Computed values

Task: estimate the r2SCAN+D4 result for hexagonal InGaO3 (-2.25% [11-20] uniaxial strain, lateral dimensions fixed).
Answer: strain energy per atom 5.675 meV atom⁻¹ and tension-positive uniaxial stress -7.213 GPa

Q: What does PET-OMAD-S (machine-learned potential) give for Ta3Sn [Pm-3n] (under uniaxial strain of -0.5% in the [111] direction)?
A: The strain energy per atom is 0.120 meV atom⁻¹ and the tension-positive uniaxial stress is -0.500 GPa.

Task: estimate the r2SCAN+rVV10 result for AuAlS2 [P2/c] (+2.25% uniaxial strain along [001]).
Answer: strain energy per atom 3.563 meV atom⁻¹ and tension-positive uniaxial stress 2.692 GPa

Task: estimate the MEAM (force field) result for PtNi [R-3m] ((11-20)-plane biaxial strain: +1%, cell clamped out of plane).
Answer: strain energy per atom 4.080 meV atom⁻¹ and ⟨σ_∥⟩ (tension positive) 4.818 GPa

Q: What does AM05 give for chalcopyrite ZnGeP2 [I-42d] ((001)-plane biaxial strain: -1.5%, cell clamped out of plane)?
A: The strain energy per atom is 5.618 meV atom⁻¹ and the ⟨σ_∥⟩ (tension positive) is -2.994 GPa.

Task: estimate the vdW-DF2 result for InAl3N3As [R3m] (+1.5% (0001) biaxial strain) (remark: doubtful).
Answer: strain energy per atom 3.977 meV atom⁻¹

Task: estimate the PET-MAD-S 1.6 (machine-learned potential) result for Ba2YAg5S6 [C2/m] ((010)-plane biaxial strain: +1%, cell clamped out of plane).
Answer: strain energy per atom 1.900 meV atom⁻¹ and ⟨σ_∥⟩ (tension positive) 1.271 GPa

Task: estimate the DFT (LDA) result for MgHgZn2S4 [R3m] (+1.2% (0001) biaxial strain).
Answer: strain energy per atom 2.306 meV atom⁻¹ and ⟨σ_∥⟩ (tension positive) 1.456 GPa

Q: What does PET-MAD-S 1.6 (machine-learned potential) give for Al2PAsO8 [Cmmm] ([001], [100] shear strain component = +1.2%)?
A: The strain energy per atom is 0.912 meV atom⁻¹ and the shear stress τ is 2.916 GPa.

Q: What does DFT-PBEsol give for Ga5N3As2 [R3m] (+2% biaxial strain in the (10-10) plane, other dimensions held)?
A: The strain energy per atom is 10.06 meV atom⁻¹ and the ⟨σ_∥⟩ (tension positive) is 5.005 GPa.

Q: What does PET-OMat-S (machine-learned potential) give for ordered SnSe0.75Te0.25 [R-3m] (+0.75% (0001) biaxial strain)?
A: The strain energy per atom is 0.546 meV atom⁻¹ and the ⟨σ_∥⟩ (tension positive) is 0.426 GPa.

Task: estimate the SCAN result for C40 CrSi2 [P6222] (-0.5% biaxial strain in the (0001) plane).
Answer: strain energy per atom 0.449 meV atom⁻¹ and ⟨σ_∥⟩ (tension positive) -2.293 GPa

Task: estimate the DFT-r2SCAN result for In4AlP4As [Imm2] ((010)-plane biaxial strain: +3%, cell clamped out of plane).
Answer: strain energy per atom 22.11 meV atom⁻¹ and ⟨σ_∥⟩ (tension positive) 4.406 GPa

Task: estimate the DFT-PBEsol result for AgAlS2 [P3m1] (+1% biaxial strain in the (10-10) plane, other dimensions held).
Answer: strain energy per atom 2.314 meV atom⁻¹ and ⟨σ_∥⟩ (tension positive) 2.124 GPa

Q: What does PET-OMat-S (machine-learned potential) give for half-Heusler TaFeSb [F-43m] ((111)-plane biaxial strain: +2.4%, cell clamped out of plane)?
A: The strain energy per atom is 23.08 meV atom⁻¹ and the ⟨σ_∥⟩ (tension positive) is 8.285 GPa.

Q: What does r2SCAN+D3(BJ) give for α-As2Se3 (under uniaxial strain of -2% in the [001] direction)?
A: The strain energy per atom is 2.600 meV atom⁻¹ and the tension-positive uniaxial stress is -1.560 GPa.

Task: estimate the rMS-RPBEl result for half-Heusler TiPtGe [F-43m] (+2% uniaxial strain along [111], other dimensions held).
Answer: strain energy per atom 5.995 meV atom⁻¹ and tension-positive uniaxial stress 5.675 GPa

Q: What does DFT-PBEsol give for Ag2AlBS4 [I-4] (+0.75% biaxial strain in the (001) plane)?
A: The strain energy per atom is 0.531 meV atom⁻¹ and the ⟨σ_∥⟩ (tension positive) is 0.622 GPa.

Task: estimate the PET-OMat-S (machine-learned potential) result for half-Heusler NbIrGe [F-43m] (under uniaxial strain of +1.5% in the [111] direction).
Answer: strain energy per atom 2.839 meV atom⁻¹ and tension-positive uniaxial stress 3.273 GPa

Task: estimate the MACE-MPA-0 (machine-learned potential) result for TiRhAs [F-43m] (under uniaxial strain of +1% in the [111] direction).
Answer: strain energy per atom 0.679 meV atom⁻¹ and tension-positive uniaxial stress 1.262 GPa

Task: estimate the r2SCAN+rVV10 result for Sc2PbTiO6 [R3] (+3.6% (0001) biaxial strain).
Answer: strain energy per atom 31.79 meV atom⁻¹ and ⟨σ_∥⟩ (tension positive) 11.22 GPa

Q: What does DFT-PBEsol give for BaS3 [P-421m] (+1.5% biaxial strain in the (001) plane)?
A: The strain energy per atom is 2.639 meV atom⁻¹ and the ⟨σ_∥⟩ (tension positive) is 1.218 GPa.

Task: estimate the r2SCAN+D3(BJ)-ATM result for In4N2PSb [P3m1] (-1% (0001) biaxial strain) (remark: doubtful).
Answer: strain energy per atom 1.600 meV atom⁻¹

Task: estimate the TM result for Rb2TlInO4 [P2/m] (+2% biaxial strain in the (010) plane).
Answer: strain energy per atom 5.645 meV atom⁻¹ and ⟨σ_∥⟩ (tension positive) 2.910 GPa

Task: estimate the DFT-r2SCAN result for ordered Mg0.8Zn0.2O [I4/mmm] (-1.2% (001) biaxial strain).
Answer: strain energy per atom 3.135 meV atom⁻¹ and ⟨σ_∥⟩ (tension positive) -4.360 GPa

Task: estimate the DFT (LDA) result for Cs2Cd2SnTe4 [C2/m] (under uniaxial strain of -3% in the [100] direction).
Answer: strain energy per atom 4.314 meV atom⁻¹ and tension-positive uniaxial stress -1.342 GPa

Task: estimate the PET-OMat-S (machine-learned potential) result for hcp Lu (+2% (11-20) biaxial strain).
Answer: strain energy per atom 5.931 meV atom⁻¹ and ⟨σ_∥⟩ (tension positive) 1.612 GPa

Q: What does DFT-PBEsol give for ScCa2BiO6 [R3] ([0001], [11-20] shear strain component = +1.12%)?
A: The strain energy per atom is 0.358 meV atom⁻¹ and the shear stress τ is 0.779 GPa.

Q: What does PET-OMat-S (machine-learned potential) give for ScInAl2N4 [R3m] ((0001)-plane biaxial strain: +1.5%, cell clamped out of plane)?
A: The strain energy per atom is 7.286 meV atom⁻¹ and the ⟨σ_∥⟩ (tension positive) is 7.321 GPa.

Q: What does PET-OMat-S (machine-learned potential) give for Y2FeZnC [P4/mmm] (under uniaxial strain of +3.6% in the [110] direction)?
A: The strain energy per atom is 6.824 meV atom⁻¹ and the tension-positive uniaxial stress is 3.314 GPa.

Task: estimate the r2SCAN+D3(BJ) result for ZrS2 [R-3m] ((0001)-plane biaxial strain: +3%, cell clamped out of plane).
Answer: strain energy per atom 20.31 meV atom⁻¹ and ⟨σ_∥⟩ (tension positive) 4.487 GPa

Task: estimate the PET-OMat-S (machine-learned potential) result for Ga2BP3 [P3m1] (+2.4% [0001] uniaxial strain, lateral dimensions fixed).
Answer: strain energy per atom 6.638 meV atom⁻¹ and tension-positive uniaxial stress 4.917 GPa